DFT results

crystal, case, method, remark, "lowest principal value of the defect elastic dipole, q = +1, Fermi energy at the valence-band maximum (expansion positive) [eV]", "P2 (principal elastic dipole components ordered P1 ≤ P2 ≤ P3, positive = expansive), q = +1, EF = E_VBM [eV]", "maximum principal elastic dipole, charge +1, EF − E_VBM = 0 (positive for expansion) [eV]"
monoclinic HfO2, "silicon–tungsten defect pair (SiHf–WHf), lowest-energy structure taken separately for each charge", hybrid DFT (HSE06), the supercell may bias an open shell's anisotropy; not checked against measurements, -21.7, -3.7, -2.0